orthorhombic LiZr3Pd2N (space group Pmma) by r2SCAN meta-GGA -> total magnetic moment per atom 0.00 μB/atom
orthorhombic NiPt2AgAu (space group Cmmm) by r²SCAN+rVV10 -> total magnetic moment per atom 0.00 μB/atom
CsAlSi3P4 (space group P21/m) by vdW-DF-cx -> total magnetic moment per atom 0.00 μB/atom
orthorhombic Li4Ba2SrBi4 (space group Immm) by r²SCAN+rVV10 -> total magnetic moment per atom 0.00 μB/atom
orthorhombic CaCu2Ga5 (space group Immm) by r2SCAN meta-GGA -> total magnetic moment per atom 0.00 μB/atom
Cs4TeO5 (space group C2) by r2SCAN meta-GGA -> total magnetic moment per atom 0.00 μB/atom
Sr2MgMoO6 (space group Fm-3m) by r2SCAN meta-GGA -> total magnetic moment per atom 0.00 μB/atom
tetragonal MoO3 (space group P4/ncc) by r²SCAN+U+rVV10 -> total magnetic moment per atom 0.00 μB/atom
orthorhombic Cs3HI2 (space group Amm2) by r²SCAN+rVV10 -> total magnetic moment per atom 0.00 μB/atom
monoclinic BeGaBr3 (space group P2_1/c) by r2SCAN meta-GGA -> total magnetic moment per atom 0.00 μB/atom
monoclinic CaNiGe2O6 (space group C2/c) by r²SCAN+U -> total magnetic moment per atom 0.00 μB/atom
orthorhombic Ti3B2O (space group Cmmm) by r2SCAN meta-GGA (remark: the magnetic order is undecided) -> total magnetic moment per atom 0.00 μB/atom
tetragonal Ca4LaCu4O8Cl2 (space group I4/mmm) by r²SCAN+rVV10 -> total magnetic moment per atom 0.00 μB/atom
B2TeF6 (space group P31) by r²SCAN+rVV10 -> total magnetic moment per atom 0.00 μB/atom
Nb5WOs2 (space group R-3m) by r2SCAN meta-GGA -> total magnetic moment per atom 0.00 μB/atom
trigonal KZn2ScSe4 (space group P-3m1) by HSE06 hybrid DFT -> total magnetic moment per atom 0.00 μB/atom